Relaxed structures from a DFT study of atomic N adsorbed on Mo(321) precovered with 9.0 C per nm²

They can include metastable forms and reference structures, such as a clean host or a free molecule. Learned potentials proposed many of the starting structures, and made any amorphous part.

A slab (C10Mo66N), relaxed in rev-vdW-DF2 with the first 30 atoms held:
77
Lattice="9.9571 0 0 -1.9914 11.1768 0 0 0 22.5" pbc="T T F"
Mo 0 0 6
Mo 7.966 1.863 6
Mo 5.974 3.726 6
Mo 3.983 5.588 6
Mo 1.991 7.451 6
Mo 0 9.314 6
Mo 2.987 0.532 6.841
Mo 0.996 2.395 6.841
Mo 8.961 4.258 6.841
Mo 6.97 6.121 6.841
Mo 4.978 7.983 6.841
Mo 2.987 9.846 6.841
Mo 5.974 1.065 7.683
Mo 3.983 2.927 7.683
Mo 1.991 4.79 7.683
Mo 0 6.653 7.683
Mo 7.966 8.516 7.683
Mo 5.974 10.379 7.683
Mo 8.961 1.597 8.525
Mo 6.97 3.46 8.525
Mo 4.978 5.322 8.525
Mo 2.987 7.185 8.525
Mo 0.996 9.048 8.525
Mo -0.996 10.911 8.525
Mo 3.983 0.266 9.366
Mo 1.991 2.129 9.366
Mo 0 3.992 9.366
Mo 7.966 5.854 9.366
Mo 5.974 7.717 9.366
Mo 3.983 9.58 9.366
Mo 6.925 10.117 10.133
Mo 6.967 0.758 10.192
Mo 4.975 2.639 10.223
Mo 3.011 4.523 10.182
Mo 0.982 6.418 10.217
Mo -1.023 8.242 10.172
Mo 7.97 3.175 11.022
Mo 4.027 6.901 11.013
Mo 0.072 10.637 10.972
Mo 6.002 5.028 11.103
Mo 2.034 8.779 11.088
Mo 0.099 1.399 11.174
Mo 1.013 3.806 11.81
Mo 3.094 1.786 11.853
Mo 8.968 5.531 11.952
Mo 6.983 7.408 11.976
Mo 4.998 9.248 11.992
Mo 2.991 11.112 12.02
Mo 7.926 9.969 12.52
Mo 7.917 0.493 12.731
Mo 6.13 2.287 12.687
Mo 2.047 6.2 12.727
Mo -0.086 8.105 12.707
Mo 3.961 4.127 12.839
C 0.018 0.927 13.284
Mo 4.69 6.854 13.497
Mo 8.896 2.907 13.595
C 2.127 4.325 13.626
Mo 6.62 4.796 13.718
Mo 0.499 10.586 13.678
Mo 2.476 8.639 13.818
Mo 1.56 2.287 14.008
C 8.628 4.949 14.012
C 6.592 6.832 14.248
C 2.474 10.725 14.174
C 5.281 3.335 14.343
C 1.002 7.113 14.298
C 4.501 8.765 14.26
Mo 4.102 1.618 14.428
Mo 6.582 8.879 14.369
C -1.202 9.278 14.405
Mo 8.631 6.961 14.476
Mo 4.426 10.762 14.497
Mo 0.54 4.869 14.684
Mo 0.29 0.046 15.04
C 2.188 0.779 15.241
N 0.166 3.025 15.277
